DFT results

The (110) surface of Nb3Ni2Si in Imma (non-spin-polarized) was studied in r2SCAN, where its work function φ equals 4.39 eV.

The (103) surface of Ti2Au in I4/mmm was studied in r2SCAN, where its work function φ equals 4.21 eV.

The (001) surface of DyCo2Ga in Pmma was studied in r2SCAN, where its work function φ equals 3.60 eV.

The (103) surface of Co3Ir3Al2 in P4/mmm was studied in r2SCAN, where its work function φ equals 4.85 eV.

The (0001) surface of Pb3Ta2S4 in R-3m was studied in vdW-DF3-opt2, where its work function φ equals 3.32 eV.

Within r2SCAN, the (100) surface of Hf12Re5Os4Au5 in Cmmm is found to have a work function φ of 4.88 eV.

The (010) surface of ThRh in Cmcm was studied in r2SCAN, where its work function φ equals 2.88 eV.

Within r2SCAN, the (101) surface of ε1-Cu3Ge is found to have a work function φ of 4.56 eV. In the lab, Cu3Ge (ε1, orthorhombic, Pmmn) shows a work function of 4.47 eV (film, epitaxial on c-plane sapphire, average, calibrated against HOPG, KPFM).

Within r2SCAN+rVV10, the (0001) surface of Nb4Sn2C3 in P-3m1 is found to have a work function φ of 5.19 eV.

Within r2SCAN, the (110) surface of TiAg2Au in P4/nmm is found to have a work function φ of 4.47 eV.

The (-131) surface of LiCr4N5 in P-1 was studied in r2SCAN, where its work function φ equals 4.28 eV.

The (0001) surface of LiNi5Sn3 in P63/mcm (non-spin-polarized) was studied in r2SCAN, where its work function φ equals 3.93 eV.

Within r2SCAN, the (110) surface of Heusler TiMnCo2 in Fm-3m is found to have a work function φ of 4.68 eV.

Within r2SCAN, the (210) surface of B2 MgRh is found to have a work function φ of 4.00 eV.

Within r2SCAN, the (001) surface of K4Sc14Se21 in C2/m is found to have a work function φ of 0.98 eV.

The (120) surface of Li4RhH4 in I4/m was studied in r2SCAN, where its work function φ equals 1.42 eV.

The (10-10) surface of ZrN in P63/mmc was studied in LDA, where its work function φ equals 3.33 eV. As measured, ZrN (Fm-3m) has a work function of 3.9 eV.

The (001) surface of Ta3Co2Au2 in I4/mmm was studied in r2SCAN, where its work function φ equals 4.35 eV.

Within RPBE, the (02-21) surface of NiIn3 in P-3m1 (non-spin-polarized) is found to have a work function φ of 3.81 eV.

Within r2SCAN+rVV10, the (116) surface of ThZrBi in I4/mmm is found to have a work function φ of 3.24 eV.

Within r2SCAN, the (105) surface of CaPd2Ga2 in I4/mmm is found to have a work function φ of 3.56 eV.

Within r2SCAN, the (201) surface of Zr2MnGe2 in P4/mbm is found to have a work function φ of 4.20 eV.

The (01-16) surface of Au5Bi2Sb4 in P-3m1 was studied in LDA, where its work function φ equals 4.63 eV.

Within r2SCAN+rVV10, the (001) surface of La5Se4S4 in I-4 is found to have a work function φ of 3.79 eV.